{"formula": "reduced-density amorphous InGaZnO4 (ρ = 5.53 g cm⁻³)", "case": "Zn atom (neighbours O at 1.98, 2.03, 2.05 and 2.09 Å; H at 1.78 Å; nearest metal Zn at 2.85 Å; 1.78 Å from the defect) at interstitial H (charge 0; as H on metal; nearest metals Zn at 1.8 Å, In at 2.2 Å, In at 3.0 Å, Zn at 3.1 Å and Zn at 3.3 Å)", "xc": "HSE06 on r2SCAN geometries", "remark": "a learned potential made the glass; the structure isn't a minimum in HSE06; the isotropic part lacks core polarization; this form is never the stable one in HSE06", "isotropic ⁶⁷Zn hyperfine coupling [MHz]": -40.5, "principal ⁶⁷Zn hyperfine value (smallest in size) [MHz]": -31.6, "principal ⁶⁷Zn hyperfine value (middle in size) [MHz]": -39.2, "principal ⁶⁷Zn hyperfine value (largest in size) [MHz]": -50.8}
{"formula": "amorphous Ga-Zn oxide (Ga:Zn = 1:1)", "case": "Zn atom (neighbours O at 1.98, 2.00, 2.04 and 2.05 Å; H at 2.03 Å; nearest metal Ga at 2.82 Å; 1.9 Å from the defect) at an O vacancy holding one H (charge 0; as H on metal; the missing O was bonded to 2 Ga and 1 Zn; nearest metals Zn at 1.9 Å, Ga at 1.9 Å, Ga at 2.3 Å, Zn at 3.3 Å and Ga at 3.3 Å)", "xc": "HSE06 on r2SCAN geometries", "remark": "not checked against measurements; a learned potential made the glass; the isotropic part lacks core polarization; this form is never the stable one in HSE06", "isotropic ⁶⁷Zn hyperfine coupling [MHz]": 7.1, "principal ⁶⁷Zn hyperfine value (smallest in size) [MHz]": 6.1, "principal ⁶⁷Zn hyperfine value (middle in size) [MHz]": 6.4, "principal ⁶⁷Zn hyperfine value (largest in size) [MHz]": 8.7}
{"formula": "amorphous In-Zn-O with In:Zn = 1:2", "case": "Zn atom (neighbours O at 1.88, 1.92 and 1.92 Å; nearest metal Zn at 3.05 Å; 2.42 Å from the defect) at an O vacancy (charge +1; the missing O was bonded to 1 In and 3 Zn; nearest metals In at 2.2 Å, Zn at 2.4 Å, Zn at 2.5 Å, Zn at 2.6 Å and Zn at 3.3 Å)", "xc": "DFT-r2SCAN", "remark": "not checked against measurements; a learned potential made the glass; the structure isn't a minimum in HSE06; it may ionize in a larger cell; the isotropic part lacks core polarization; this form is never the stable one in HSE06", "isotropic ⁶⁷Zn hyperfine coupling [MHz]": 13.1, "principal ⁶⁷Zn hyperfine value (smallest in size) [MHz]": 10.0, "principal ⁶⁷Zn hyperfine value (middle in size) [MHz]": 11.0, "principal ⁶⁷Zn hyperfine value (largest in size) [MHz]": 18.4}
{"formula": "amorphous phase of In-Ga-Zn-O with 1:3:2 cation stoichiometry", "case": "Zn atom (neighbours O at 1.93, 2.05 and 2.08 Å; nearest metal Zn at 2.82 Å; 2.65 Å from the defect) with the most spin in its sphere at an O vacancy holding one H (charge 0; as H on metal; the missing O was bonded to 2 Ga and 1 Zn; nearest metals Ga at 1.8 Å, Ga at 1.9 Å, Zn at 2.6 Å, Ga at 3.5 Å and Zn at 3.6 Å)", "xc": "LAK on r2SCAN geometries", "remark": "not checked against measurements; a learned potential made the glass; the isotropic part lacks core polarization; this form is never the stable one in HSE06", "isotropic ⁶⁷Zn hyperfine coupling [MHz]": 438, "principal ⁶⁷Zn hyperfine value (smallest in size) [MHz]": 426, "principal ⁶⁷Zn hyperfine value (middle in size) [MHz]": 428, "principal ⁶⁷Zn hyperfine value (largest in size) [MHz]": 459}